{"formula": "monoclinic Zr5Ti3O4", "sg": "#8", "xc": "SevenNet-l3i5 (machine-learned potential)", "shear modulus (Hill average) [GPa]": 61.83, "Young's modulus (Hill average) [GPa]": 167.5, "highest zone-centre vibration of the computed cell [cm⁻¹]": 494.6, "energy of mixing from Ti2O and Zr2O in the P-3m1 structure [meV/atom]": -12.36, "Poisson's ratio (Hill average)": 0.355, "longitudinal speed of sound in a polycrystal [km/s]": 6.560}
{"formula": "MoCr3Rh4", "sg": "I4/mmm", "case": "(100) surface, 7.5 Å film", "xc": "r2SCAN", "remark": "not the ground state; doubtful", "density of states within about 0.2 eV of the Fermi level [states/eV per atom]": 1.123, "largest spin moment on one atom [μB]": 3.588}